The reaction SiH2(NEt2)2 → SiH2(NEt2)* + NEt2* (SiH2(NEt2)2 = bis(diethylamino)silane) at a full inhibitor layer of aniline (bound by aniline → C6H6N* + ½ H2; 2.7 per nm²) on bare W(110) slab (1.48 nm² supercell) was studied in optB88-vdW//r2SCAN+rVV10 (remark: not checked against measurements; the inhibitors move aside, over an unknown barrier), where its ΔETS (vs. separated reactants) equals 1.85 eV, its reaction barrier from the adsorbed state equals 2.88 eV, its ETS(inhibited) − ETS(uninhibited), each at its best site equals 4.87 eV and its reaction energy from the separated reactants to the adsorbed products equals 1.28 eV.
The reaction Hf(NMe2)4 → HfC8H24N4(H)* (in which the surface's O-H bond parts, with what it took from the surface in brackets; Hf(NMe2)4 = tetrakis(dimethylamido)hafnium) at a full inhibitor layer of imidazole (bound by imidazole + OH* → C3H3N2* + H2O; 3.3 per nm²), less one molecule per cell, on amorphous HfO2 with 6.7 OH per nm² (1.19 nm² cell) was studied in ωB97M-V//r2SCAN+rVV10 (remark: not checked against measurements; from a constrained structure, not a true saddle; one patch of a glass that a learned potential made), where its ΔETS (vs. separated reactants) equals -1.60 eV.
Within HSE06-D3(BJ)//r2SCAN+rVV10, the reaction Co(CO)3(NO) → Co(CO)2(NO)* + CO at a full inhibitor layer of (dimethylamino)trimethylsilane (bound by SiMe3(NMe2) + H* → SiC3H9* + C2H7N; 2.8 per nm²) on amorphous SiO2 with 4.1 OH per nm² (1.45 nm² cell) (remark: not checked against measurements; its electronic state is in doubt; one patch of a glass that a learned potential made; the slab has a lower form) is found to have a ΔETS (vs. separated reactants) of 0.95 eV, a reaction barrier from the adsorbed state of 1.43 eV, an ETS(inhibited) − ETS(uninhibited), each at its best site of 0.33 eV, a reaction energy from the separated reactants to the adsorbed products of 0.96 eV and an overall energy change of reaction from isolated reactants to isolated products of 1.09 eV.
Within r2SCAN+rVV10, the reaction [C2H3O2]* + HfCpCl3 → Cl* + [C2H3O2]Hf(C5H5)Cl2* (HfCpCl3 = trichloro(cyclopentadienyl)hafnium) at a full inhibitor layer of acetic acid (bound by AcOH → C2H3O2* + ½ H2; 6.7 per nm²) on bare Cu(111) slab (1.48 nm² supercell) (remark: not checked against measurements) is found to have a ΔETS (vs. separated reactants) of 0.21 eV, a reaction barrier from the adsorbed state of 0.65 eV and a reaction energy from the separated reactants to the adsorbed products of -1.06 eV.
Within optB88-vdW//r2SCAN+rVV10, the reaction Hf(MeCp)2Me2 → Hf(MeCp)Me2* + MeCp* (Hf(MeCp)2Me2 = dimethylbis(methylcyclopentadienyl)hafnium) at a full inhibitor layer of aniline (bound by aniline → C6H6N* + ½ H2; 1.9 per nm²), less one molecule per cell, on bare Ru(0001) (1.57 nm² cell) (remark: not checked against measurements; from a constrained structure, not a true saddle; other bonds change too) is found to have a ΔETS (vs. separated reactants) of -1.35 eV and an ETS(inhibited) − ETS(uninhibited), each at its best site of 0.68 eV.
The reaction Co(CO)3(NO) → O* + C3CoNO3* at a full inhibitor layer of aniline (bound by aniline → C6H6N* + ½ H2; 4.5 per nm²), less one molecule per cell, on clean TiN(100) surface (1.78 nm² supercell) was studied in rev-vdW-DF2//r2SCAN+rVV10 (remark: not checked against measurements; the top may be a constrained point on the way into the layer), where its ΔETS (vs. separated reactants) equals -0.11 eV and its ETS(inhibited) − ETS(uninhibited), each at its best site equals 1.13 eV.